When an O atom (bonded to 2 Si at 1.60 to 1.62 Å with an angle of 161°; 4.1 Å from the defect's centre; 1.9 Å into the amorphous SiO2 from the interface) at a Si dangling bond (backed by three Si, a centre of the Pb family) (charge 0; spin moment 1 μB; 1.1 Å into the Si from the interface) in a stack of atomistic model 2 of SiO2 on the (111) surface of silicon is calculated with HSE06 ΔSCF (remark: atoms' shifts narrowly missed their lab check; one small model of the interface; the mean of any spin-split line), the O 1s BE shift vs. the same atom without the defect is -0.01 eV. We ran HSE06 ΔSCF on r2SCAN+rVV10 geometries on a surface O atom (bonded to 3 La, and to Si of the adsorbate; 0.5 Å above the adsorbate-free surface's top heavy atom) beside reacted SiHMe3 (split into C3H9Si (on O) and H (on La)) on unfunctionalized (0001) face of hexagonal La2O3 (coverage 0.83 per nm²) (remark: its lab check passed, but had no case like this; the substrate's O line converged slowly; other products may be lower; a little less sure, as it converged slowly) and found that its O 1s binding energy shift relative to the substrate peak is 2.02 eV. We ran r2SCAN ΔSCF on an O atom (neighbours Ga at 1.91 Å (which has 4 O), Ga at 2.02 Å (6 O), In at 2.16 Å (4 O), In at 2.29 Å (6 O); 2.45 Å from the defect) at interstitial H (charge -1; as H on metal; nearest metals Ga at 1.7 Å, In at 2.1 Å, In at 2.1 Å, In at 2.9 Å and Ga at 3.2 Å) in amorphous InGaZnO_x (In/Ga/Zn molar ratio 3/2/1) (remark: not checked against measurements; a learned potential made the glass; usually not the lowest form at this charge; without the cell's charged background, about 0.2 eV higher per unit of positive charge) and found that its ΔBE(O 1s) relative to the O mean in the defect-free film is 0.13 eV. We ran HSE06 ΔSCF on an O atom (bonded to 4 Al at 1.84 to 2.15 Å; 2.8 Å from the defect's centre; 3.2 Å into the amorphous Al2O3 from the interface) at In on Al's site (charge 0; 1.4 Å into the amorphous Al2O3 from the interface) in a stack of amorphous Al2O3 on an amorphous InGaZnO4 substrate (remark: atoms' shifts narrowly missed their lab check; one small model of the interface; includes a wider rearrangement of the stack; atoms move off their sites) and found that its O 1s BE shift vs. the same atom without the defect is 0.29 eV. When an O atom (bonded to 2 Al at 1.66 to 1.70 Å with an angle of 145°; 4.0 Å into the amorphous Al2O3 from the electrode's outer plane) in a stack of Pt/a-Al2O3/Pt junction with (111)-oriented electrodes is calculated with r2SCAN ΔSCF (remark: atoms' shifts narrowly missed their lab check; one small model of the interface; the shift's zero is unsure by a few tenths of an eV), the O 1s XPS chemical shift referenced to the average binding energy of amorphous Al2O3 sites 3 to 5.5 Å from the metal is -0.91 eV. When an O atom (bonded to 3 Zr at 2.02 to 2.09 Å; 2.3 Å from the defect's centre; 5.2 Å into the amorphous Hf0.5Zr0.5O2 from the interface) at an O vacancy (charge 0; 5.6 Å into the amorphous Hf0.5Zr0.5O2 from the interface) in a stack of amorphous Hf0.5Zr0.5O2 on an amorphous SiO2 substrate is calculated with r2SCAN ΔSCF on HSE06 geometries (remark: atoms' shifts narrowly missed their lab check; one small model of the interface; includes a wider rearrangement of the stack), the E_B − ⟨E_B⟩ for O 1s (average taken inside the amorphous Hf0.5Zr0.5O2 without the defect) is -0.04 eV. We ran LAK ΔSCF on r2SCAN geometries on an O atom (neighbours Ga at 1.88 Å (which has 4 O), In at 2.07 Å (4 O), Zn at 2.09 Å (4 O), Ga at 2.11 Å (5 O); 2.47 Å from the defect) at an O vacancy (charge +2; the missing O was bonded to 2 In, 1 Ga and 1 Zn; nearest metals Ga at 2.1 Å, In at 2.3 Å, Zn at 2.6 Å, In at 3.1 Å and Zn at 3.3 Å) in amorphous InGaZnO_x (In/Ga/Zn molar ratio 1/2/1) (remark: not checked against measurements; a learned potential made the glass; without the cell's charged background, about 0.2 eV higher per unit of positive charge) and found that its ΔBE(O 1s) relative to the O mean in the defect-free film is 0.85 eV. We ran r2SCAN ΔSCF on an O atom (of a hydroxyl; neighbours Ga at 2.00 Å (which has 5 O), Ga at 2.14 Å (6 O), In at 2.32 Å (5 O); H at 0.987 Å; 0.99 Å from the defect) at interstitial H (charge -1; as a hydroxyl; nearest metals Ga at 2.5 Å, Ga at 2.5 Å, Ga at 2.5 Å, Ga at 2.6 Å and In at 2.8 Å) in a-In-Ga-O (cation ratio In:Ga = 1:2) (remark: a learned potential made the glass; metals trap two of the electrons, and in HSE06 such forms are almost never as stable as charge +1; includes a lasting rearrangement of the glass; without the cell's charged background, about 0.2 eV higher per unit of positive charge) and found that its ΔBE(O 1s) relative to the O mean in the defect-free film is 0.61 eV. When Ga substituting for Si next to a K interstitial in alpha-quartz silicon dioxide (charge 0, atom: O with 1 Si at 1.59 Å, 1 Ga at 1.85 Å and 1 K at 2.38 Å, 1.8 Å from the defect) is calculated with PBEsol ΔSCF on r2SCAN geometries (remark: such values missed their lab check), the O 1s core-level shift relative to the perfect crystal is -1.20 eV. When Ge substituting for Zr next to Nb substituting for Zr in baddeleyite (zirconium oxide) (charge -1, atom: O with 1 Nb at 1.95 Å and 2 Zr at 2.16 to 2.25 Å, 1.9 Å from the defect) is calculated with r2SCAN ΔSCF (remark: such values missed their lab check), the O 1s XPS chemical shift vs. the equivalent site in the defect-free crystal is -0.21 eV, the ΔE_B(O 1s) relative to the perfect-crystal O site average is 0.01 eV, the initial-state O 1s binding-energy shift with respect to the corresponding site in the pristine crystal is 0.04 eV and the final-state contribution to the O 1s core-level shift relative to the same site in the perfect crystal is -0.25 eV. We ran LAK ΔSCF on r2SCAN geometries on an O atom (neighbours Zn at 1.93 Å (which has 3 O), In at 2.03 Å (5 O), In at 2.11 Å (5 O); 3.52 Å from the defect) at an O vacancy holding one H (charge +1; as H on metal; the missing O was bonded to 3 In and 1 Zn; nearest metals In at 2.2 Å, In at 2.3 Å, Zn at 2.7 Å, In at 2.7 Å and Zn at 3.6 Å) in amorphous InGaZnO_x (In/Ga/Zn molar ratio 10/1/1) (remark: not checked against measurements; a learned potential made the glass; without the cell's charged background, about 0.2 eV higher per unit of positive charge) and found that its ΔBE(O 1s) relative to the O mean in the defect-free film is 0.28 eV. We ran HSE06 ΔSCF on r2SCAN geometries on an O atom (neighbours Zn at 2.01 Å (which has 5 O), In at 2.20 Å (6 O), In at 2.21 Å (6 O), In at 2.22 Å (4 O); 2.66 Å from the defect) at an O vacancy holding two H (charge 0; as two H on metals; the missing O was bonded to 3 In and 1 Zn; nearest metals In at 2.0 Å, Zn at 2.1 Å, In at 2.2 Å, In at 2.3 Å and Zn at 3.6 Å) in amorphous InGaZnO_x (In/Ga/Zn molar ratio 2/1/2) (remark: not checked against measurements; a learned potential made the glass) and found that its ΔBE(O 1s) relative to the O mean in the defect-free film is -0.41 eV. We ran HSE06 ΔSCF on r2SCAN geometries on an O atom (of a hydroxyl; neighbours Zn at 2.01 Å (which has 4 O), Zn at 2.09 Å (4 O), In at 2.24 Å (5 O); H at 0.988 Å; 0.99 Å from the defect) at two interstitial H from a split H2 (charge 0; as one H on metal and a hydroxyl; the metals nearest to either H are Zn at 1.6 Å, Zn at 2.4 Å, Zn at 2.5 Å, In at 2.6 Å and In at 2.7 Å) in a-In-Zn-O (cation ratio In:Zn = 1:5) (remark: a learned potential made the glass; includes a lasting rearrangement of the glass) and found that its ΔBE(O 1s) relative to the O mean in the defect-free film is 1.49 eV. When an O atom (neighbours Ga at 1.80 Å (which has 4 O), Ga at 1.83 Å (4 O); 2.47 Å from the defect) at interstitial H (charge -1; as H on metal; nearest metals Ga at 1.6 Å, Ga at 1.6 Å, Ga at 2.9 Å, Ga at 3.0 Å and Ga at 3.3 Å) in a-Ga-Zn-O (cation ratio Ga:Zn = 5:1) is calculated with HSE06 ΔSCF on r2SCAN geometries (remark: not checked against measurements; a learned potential made the glass; usually not the lowest form at this charge; without the cell's charged background, about 0.2 eV higher per unit of positive charge), the ΔBE(O 1s) relative to the O mean in the defect-free film is -1.45 eV. We ran PBEsol ΔSCF on HSE06 geometries on an O atom (bonded to 1 Ga at 1.91 Å, 2 Zn at 2.02 to 2.16 Å and 1 Sn at 2.15 Å; bonded to the added Sn; 1.7 Å into the amorphous InGaZnO4 from the interface) at Sn on Ga's site (charge +1; 3.3 Å into the amorphous InGaZnO4 from the interface) in a stack of amorphous HfO2 on amorphous InGaZnO4 (remark: atoms' shifts narrowly missed their lab check; one small model of the interface; includes a wider rearrangement of the stack) and found that its E_B − ⟨E_B⟩ for O 1s (average taken inside the amorphous InGaZnO4 without the defect) is 0.33 eV, its initial-state contribution to the O 1s core-level shift relative to the mean line position inside defect-free amorphous InGaZnO4 is 0.37 eV and its core-hole screening part of the oxygen 1s XPS peak shift from the mean position inside the defect-free amorphous InGaZnO4 layer is -0.04 eV. When an O atom (bonded to 3 Hf at 2.00 to 2.17 Å; 2.4 Å from the defect's centre; 7.1 Å into the amorphous HfO2 from the other interface) at an O vacancy (charge 0; 6.6 Å into the amorphous HfO2 from the interface) in a stack of HfO2 on (001) silicon is calculated with PBEsol ΔSCF on HSE06 geometries (remark: atoms' shifts narrowly missed their lab check; one small model of the interface), the E_B − ⟨E_B⟩ for O 1s (average taken inside the amorphous HfO2 without the defect) is -0.15 eV, the initial-state contribution to the O 1s core-level shift relative to the mean line position inside defect-free amorphous HfO2 is -0.11 eV and the core-hole screening part of the oxygen 1s XPS peak shift from the mean position inside the defect-free amorphous HfO2 layer is -0.04 eV.